Simulation summary

With r2SCAN shifted to the HSE06 gap, we obtain for Ba2Bi2O5 (space group P2_1/c, monoclinic) an energy at which direct absorption first reaches 1 per micrometre of 3.17 eV, a calculated onset–gap separation (E_onset − E_gap) of 0.24 eV, an energy at which direct absorption first reaches 10 per micrometre of 3.96 eV, a linear absorption coefficient (direct transitions, 589 nm) of 0.00 per μm and a theoretical maximum power conversion efficiency of a 0.5 μm thick solar cell from direct absorption of 3.1 %.

With r2SCAN shifted to the HSE06 gap, we obtain for InO6TaTi (space group P-31c, trigonal) an energy at which direct absorption first reaches 1 per micrometre of 4.67 eV, a calculated onset–gap separation (E_onset − E_gap) of 0.44 eV, an energy at which direct absorption first reaches 10 per micrometre of 4.91 eV, a linear absorption coefficient (direct transitions, 589 nm) of 0.00 per μm and a theoretical maximum power conversion efficiency of a 0.5 μm thick solar cell from direct absorption of 0.0 %.

Calculations on LiBaGdS3 (space group Cmcm) with r2SCAN shifted to the HSE06 gap yield an energy at which direct absorption first reaches 1 per micrometre of 3.26 eV, a calculated onset–gap separation (E_onset − E_gap) of 0.48 eV, an energy at which direct absorption first reaches 10 per micrometre of 3.92 eV, a linear absorption coefficient (direct transitions, 589 nm) of 0.00 per μm and a theoretical maximum power conversion efficiency of a 0.5 μm thick solar cell from direct absorption of 2.5 %.

With r2SCAN+U shifted to the HSE06 gap, we obtain for LaMgMnO6Sn (space group Pc, monoclinic) an energy at which direct absorption first reaches 1 per micrometre of 3.95 eV, a calculated onset–gap separation (E_onset − E_gap) of 0.95 eV, an energy at which direct absorption first reaches 10 per micrometre of 4.27 eV, a linear absorption coefficient (direct transitions, 589 nm) of 0.00 per μm and a theoretical maximum power conversion efficiency of a 0.5 μm thick solar cell from direct absorption of 1.1 %.

With r2SCAN+rVV10 shifted to the HSE06 gap, we obtain for C19H14N2 (space group P-1) an energy at which direct absorption first reaches 1 per micrometre of 3.48 eV, a calculated onset–gap separation (E_onset − E_gap) of 0.07 eV, an energy at which direct absorption first reaches 10 per micrometre of 3.83 eV, a linear absorption coefficient (direct transitions, 589 nm) of 0.00 per μm and a theoretical maximum power conversion efficiency of a 0.5 μm thick solar cell from direct absorption of 1.3 %.

Calculations on C13H12O2S2 (space group P-1, triclinic) with r2SCAN+rVV10 shifted to the HSE06 gap yield an energy at which direct absorption first reaches 1 per micrometre of 4.39 eV, a calculated onset–gap separation (E_onset − E_gap) of 0.06 eV, an energy at which direct absorption first reaches 10 per micrometre of 4.46 eV, a linear absorption coefficient (direct transitions, 589 nm) of 0.00 per μm and a theoretical maximum power conversion efficiency of a 0.5 μm thick solar cell from direct absorption of 0.0 %.

Calculations on C31H34Co3O6P3 (space group P1, triclinic) with r2SCAN+rVV10 shifted to the HSE06 gap yield an energy at which direct absorption first reaches 1 per micrometre of 3.20 eV, a calculated onset–gap separation (E_onset − E_gap) of 0.00 eV, an energy at which direct absorption first reaches 10 per micrometre of 3.20 eV, a linear absorption coefficient (direct transitions, 589 nm) of 0.00 per μm and a theoretical maximum power conversion efficiency of a 0.5 μm thick solar cell from direct absorption of 1.1 %.

Calculations on Ca3S2Se (space group Immm, orthorhombic) with r2SCAN shifted to the HSE06 gap yield an energy at which direct absorption first reaches 1 per micrometre of 4.04 eV, a calculated onset–gap separation (E_onset − E_gap) of 0.86 eV, an energy at which direct absorption first reaches 10 per micrometre of 4.21 eV, a linear absorption coefficient (direct transitions, 589 nm) of 0.00 per μm and a theoretical maximum power conversion efficiency of a 0.5 μm thick solar cell from direct absorption of 0.2 %.

With r2SCAN+rVV10 shifted to the HSE06 gap, we obtain for BH8LiN2 (space group Cc, monoclinic) an energy at which direct absorption first reaches 1 per micrometre of 7.66 eV, a calculated onset–gap separation (E_onset − E_gap) of 0.04 eV, an energy at which direct absorption first reaches 10 per micrometre of 7.91 eV, a linear absorption coefficient (direct transitions, 589 nm) of 0.00 per μm and a theoretical maximum power conversion efficiency of a 0.5 μm thick solar cell from direct absorption of 0.0 %.

With r2SCAN+rVV10 shifted to the HSE06 gap, we obtain for Al2BiGaS6 (space group C2/c, monoclinic) an energy at which direct absorption first reaches 1 per micrometre of 3.12 eV, a calculated onset–gap separation (E_onset − E_gap) of 0.19 eV, an energy at which direct absorption first reaches 10 per micrometre of 3.45 eV, a linear absorption coefficient (direct transitions, 589 nm) of 0.00 per μm and a theoretical maximum power conversion efficiency of a 0.5 μm thick solar cell from direct absorption of 3.1 %.

Calculations on Br5CoKPb (space group C2/c, monoclinic) with r2SCAN+U+rVV10 shifted to the HSE06 gap yield an energy at which direct absorption first reaches 1 per micrometre of 3.49 eV, a calculated onset–gap separation (E_onset − E_gap) of 0.06 eV, an energy at which direct absorption first reaches 10 per micrometre of 4.74 eV, a linear absorption coefficient (direct transitions, 589 nm) of 0.00 per μm and a theoretical maximum power conversion efficiency of a 0.5 μm thick solar cell from direct absorption of 1.3 %.

Calculations on ZnCrSi4O10 (space group P4/ncc) with r2SCAN+U shifted to the HSE06 gap yield an energy at which direct absorption first reaches 1 per micrometre of 4.81 eV, a calculated onset–gap separation (E_onset − E_gap) of 0.38 eV, an energy at which direct absorption first reaches 10 per micrometre of 6.50 eV, a linear absorption coefficient (direct transitions, 589 nm) of 0.00 per μm and a theoretical maximum power conversion efficiency of a 0.5 μm thick solar cell from direct absorption of 0.0 %.

Calculations on C15H8Cl4N2O (space group P-1, triclinic) with r2SCAN+rVV10 shifted to the HSE06 gap yield an energy at which direct absorption first reaches 1 per micrometre of 3.34 eV, a calculated onset–gap separation (E_onset − E_gap) of 0.04 eV, an energy at which direct absorption first reaches 10 per micrometre of 3.49 eV, a linear absorption coefficient (direct transitions, 589 nm) of 0.00 per μm and a theoretical maximum power conversion efficiency of a 0.5 μm thick solar cell from direct absorption of 2.0 %.

With r2SCAN+U+rVV10 shifted to the HSE06 gap, we obtain for RbMnPuBr6 (space group P-31c) an energy at which direct absorption first reaches 1 per micrometre of 5.41 eV, a calculated onset–gap separation (E_onset − E_gap) of 2.01 eV, an energy at which direct absorption first reaches 10 per micrometre of 5.84 eV, a linear absorption coefficient (direct transitions, 589 nm) of 0.00 per μm and a theoretical maximum power conversion efficiency of a 0.5 μm thick solar cell from direct absorption of 0.2 %.

Calculations on Ce2S2Se (space group Immm, orthorhombic) with r2SCAN+rVV10 shifted to the HSE06 gap yield an energy at which direct absorption first reaches 1 per micrometre of 3.05 eV, a calculated onset–gap separation (E_onset − E_gap) of 0.20 eV, an energy at which direct absorption first reaches 10 per micrometre of 5.02 eV, a linear absorption coefficient (direct transitions, 589 nm) of 0.00 per μm and a theoretical maximum power conversion efficiency of a 0.5 μm thick solar cell from direct absorption of 4.0 %.

Calculations on CuMgF5 (space group P21/c) with r2SCAN shifted to the HSE06 gap yield an energy at which direct absorption first reaches 1 per micrometre of 3.72 eV, a calculated onset–gap separation (E_onset − E_gap) of 0.00 eV, an energy at which direct absorption first reaches 10 per micrometre of 3.99 eV, a linear absorption coefficient (direct transitions, 589 nm) of 0.00 per μm and a theoretical maximum power conversion efficiency of a 0.5 μm thick solar cell from direct absorption of 0.5 %.

With r2SCAN shifted to the HSE06 gap with spin–orbit coupling, we obtain for K2PbI2F2 (space group I4/mmm) an energy at which direct absorption first reaches 1 per micrometre of 3.04 eV, a calculated onset–gap separation (E_onset − E_gap) of 0.00 eV, an energy at which direct absorption first reaches 10 per micrometre of 3.71 eV, a linear absorption coefficient (direct transitions, 589 nm) of 0.00 per μm and a theoretical maximum power conversion efficiency of a 0.5 μm thick solar cell from direct absorption of 4.1 %.

With r2SCAN+rVV10 shifted to the HSE06 gap, we obtain for C6H8N2O2S (space group P-1, triclinic) an energy at which direct absorption first reaches 1 per micrometre of 4.26 eV, a calculated onset–gap separation (E_onset − E_gap) of 0.57 eV, an energy at which direct absorption first reaches 10 per micrometre of 4.46 eV, a linear absorption coefficient (direct transitions, 589 nm) of 0.00 per μm and a theoretical maximum power conversion efficiency of a 0.5 μm thick solar cell from direct absorption of 0.2 %.

Calculations on C26H31NO4 (space group P1, triclinic) with r2SCAN+rVV10 shifted to the HSE06 gap yield an energy at which direct absorption first reaches 1 per micrometre of 4.54 eV, a calculated onset–gap separation (E_onset − E_gap) of 0.02 eV, an energy at which direct absorption first reaches 10 per micrometre of 5.04 eV, a linear absorption coefficient (direct transitions, 589 nm) of 0.00 per μm and a theoretical maximum power conversion efficiency of a 0.5 μm thick solar cell from direct absorption of 0.0 %.

Calculations on Ba4O5Pb (space group I4, tetragonal) with r2SCAN shifted to the HSE06 gap yield an energy at which direct absorption first reaches 1 per micrometre of 3.85 eV, a calculated onset–gap separation (E_onset − E_gap) of 0.47 eV, an energy at which direct absorption first reaches 10 per micrometre of 4.33 eV, a linear absorption coefficient (direct transitions, 589 nm) of 0.00 per μm and a theoretical maximum power conversion efficiency of a 0.5 μm thick solar cell from direct absorption of 0.2 %.

Calculations on Cs4O4Pb (space group P2_1/c, monoclinic) with r2SCAN+rVV10 shifted to the HSE06 gap yield an energy at which direct absorption first reaches 1 per micrometre of 3.52 eV, a calculated onset–gap separation (E_onset − E_gap) of 0.25 eV, an energy at which direct absorption first reaches 10 per micrometre of 3.89 eV, a linear absorption coefficient (direct transitions, 589 nm) of 0.00 per μm and a theoretical maximum power conversion efficiency of a 0.5 μm thick solar cell from direct absorption of 1.2 %.

With r2SCAN shifted to the HSE06 gap with spin–orbit coupling, we obtain for K2TlI3 (space group Immm) an energy at which direct absorption first reaches 1 per micrometre of 3.48 eV, a calculated onset–gap separation (E_onset − E_gap) of 0.01 eV, an energy at which direct absorption first reaches 10 per micrometre of 3.54 eV, a linear absorption coefficient (direct transitions, 589 nm) of 0.00 per μm and a theoretical maximum power conversion efficiency of a 0.5 μm thick solar cell from direct absorption of 1.3 %.

With r2SCAN+rVV10 shifted to the HSE06 gap, we obtain for As2F12Ra (space group P1, triclinic) an energy at which direct absorption first reaches 1 per micrometre of 8.47 eV, a calculated onset–gap separation (E_onset − E_gap) of 0.46 eV, an energy at which direct absorption first reaches 10 per micrometre of 8.81 eV, a linear absorption coefficient (direct transitions, 589 nm) of 0.00 per μm and a theoretical maximum power conversion efficiency of a 0.5 μm thick solar cell from direct absorption of 0.0 %.

With r2SCAN+rVV10 shifted to the HSE06 gap, we obtain for CsDyI6Sn (space group P312, trigonal) (remark: 4f levels left out) an energy at which direct absorption first reaches 1 per micrometre of 3.46 eV, a calculated onset–gap separation (E_onset − E_gap) of 0.00 eV, an energy at which direct absorption first reaches 10 per micrometre of 3.54 eV, a linear absorption coefficient (direct transitions, 589 nm) of 0.00 per μm and a theoretical maximum power conversion efficiency of a 0.5 μm thick solar cell from direct absorption of 1.4 %.

Calculations on BaSrMnS3 (space group Pnma) with r2SCAN+rVV10 shifted to the HSE06 gap yield an energy at which direct absorption first reaches 1 per micrometre of 3.36 eV, a calculated onset–gap separation (E_onset − E_gap) of 0.42 eV, an energy at which direct absorption first reaches 10 per micrometre of 3.77 eV, a linear absorption coefficient (direct transitions, 589 nm) of 0.00 per μm and a theoretical maximum power conversion efficiency of a 0.5 μm thick solar cell from direct absorption of 1.9 %.

Calculations on F5FeIn (space group Immm, orthorhombic) with r2SCAN+U shifted to the HSE06 gap yield an energy at which direct absorption first reaches 1 per micrometre of 5.74 eV, a calculated onset–gap separation (E_onset − E_gap) of 2.63 eV, an energy at which direct absorption first reaches 10 per micrometre of 6.85 eV, a linear absorption coefficient (direct transitions, 589 nm) of 0.00 per μm and a theoretical maximum power conversion efficiency of a 0.5 μm thick solar cell from direct absorption of 0.0 %.

Calculations on At2Ba7H12 (space group P-6, hexagonal) with r2SCAN shifted to the HSE06 gap yield an energy at which direct absorption first reaches 1 per micrometre of 4.14 eV, a calculated onset–gap separation (E_onset − E_gap) of 0.22 eV, an energy at which direct absorption first reaches 10 per micrometre of 4.41 eV, a linear absorption coefficient (direct transitions, 589 nm) of 0.00 per μm and a theoretical maximum power conversion efficiency of a 0.5 μm thick solar cell from direct absorption of 0.0 %.

Calculations on Cs2F7Ta (space group C2/c, monoclinic) with r2SCAN shifted to the HSE06 gap yield an energy at which direct absorption first reaches 1 per micrometre of 8.01 eV, a calculated onset–gap separation (E_onset − E_gap) of 0.28 eV, an energy at which direct absorption first reaches 10 per micrometre of 8.56 eV, a linear absorption coefficient (direct transitions, 589 nm) of 0.00 per μm and a theoretical maximum power conversion efficiency of a 0.5 μm thick solar cell from direct absorption of 0.0 %.

Calculations on CuGeIn2O6 (space group P1, triclinic) with r2SCAN shifted to the HSE06 gap yield an energy at which direct absorption first reaches 1 per micrometre of 3.10 eV, a calculated onset–gap separation (E_onset − E_gap) of 0.00 eV, an energy at which direct absorption first reaches 10 per micrometre of 3.15 eV, a linear absorption coefficient (direct transitions, 589 nm) of 0.00 per μm and a theoretical maximum power conversion efficiency of a 0.5 μm thick solar cell from direct absorption of 2.6 %.

Calculations on Ba3WO5Br2 (space group Cmcm) with r2SCAN shifted to the HSE06 gap yield an energy at which direct absorption first reaches 1 per micrometre of 5.57 eV, a calculated onset–gap separation (E_onset − E_gap) of 0.40 eV, an energy at which direct absorption first reaches 10 per micrometre of 5.71 eV, a linear absorption coefficient (direct transitions, 589 nm) of 0.00 per μm and a theoretical maximum power conversion efficiency of a 0.5 μm thick solar cell from direct absorption of 0.0 %.

With r2SCAN shifted to the HSE06 gap, we obtain for Cl2Hg2O2Sr (space group P2_1/c, monoclinic) an energy at which direct absorption first reaches 1 per micrometre of 3.59 eV, a calculated onset–gap separation (E_onset − E_gap) of 0.50 eV, an energy at which direct absorption first reaches 10 per micrometre of 4.46 eV, a linear absorption coefficient (direct transitions, 589 nm) of 0.00 per μm and a theoretical maximum power conversion efficiency of a 0.5 μm thick solar cell from direct absorption of 1.4 %.

With r2SCAN+rVV10 shifted to the HSE06 gap, we obtain for NbI2F2 (space group Immm) an energy at which direct absorption first reaches 1 per micrometre of 2.89 eV, a calculated onset–gap separation (E_onset − E_gap) of 0.11 eV, an energy at which direct absorption first reaches 10 per micrometre of 3.26 eV, a linear absorption coefficient (direct transitions, 589 nm) of 0.00 per μm and a theoretical maximum power conversion efficiency of a 0.5 μm thick solar cell from direct absorption of 5.5 %.